Calculated properties

We ran optB88-vdW//r2SCAN+rVV10 on the reaction O-[C4H12NSi]* + Hf(OtBu)4 → O-Hf(OtBu)3* + [C4H12NSi]OtBu (Hf(OtBu)4 = tetrakis(tert-butoxo)hafnium) at a full inhibitor layer of bis(dimethylamino)dimethylsilane (bound by SiMe2(NMe2)2 + H* → SiC4H12N* + C2H7N; 1.7 per nm²), less one molecule per cell, on a-HfO2 slab with 6.7 surface OH per nm² (1.19 nm² cell) (remark: not checked against measurements; crowded by its periodic images; from a constrained structure, not a true saddle; one patch of a glass that a learned potential made) and found that its activation barrier relative to the adsorbed state is 1.46 eV.
We ran DFT (r2SCAN) on wurtzite GaN with Ca on 25% of the cation sites and Si on 25% of the cation sites (stress-free, one quasi-random Ga24Ca12Si12N48 cell) (remark: the same calculation in r2SCAN+rVV10 missed its lab check) and found that its ε_∞,⊥ is 5.22 and its ion-clamped dielectric constant parallel to c is 5.26.
We ran HSE06 (partly with r2SCAN force constants) + T-matrix and Boltzmann transport on the As_{C} defect in zinc-blende SiC (charge +1, no free-carrier scattering, 1e20 defects/cm³) (remark: the same calculation in r2SCAN missed its lab check on dopants that give free carriers; the defect's scattering is probably a little low; may not be converged in the phonon mesh) and found that its k_L (T = 200 K) is 321 W/(m·K), its k_L (T = 400 K) is 181 W/(m·K) and its k_L (T = 600 K) is 130 W/(m·K).
When an In atom (bonded to 6 O at 2.07 to 2.57 Å) in InGaZnO4 in a low-density amorphous state at 4.75 g/cm³ (defect-free, quenched sample 7) is calculated with LAK on r2SCAN geometries (remark: such values missed their lab check, which had only other elements; a learned potential made the glass), the ¹¹⁵In nuclear quadrupole coupling constant (C_Q) is 236 MHz.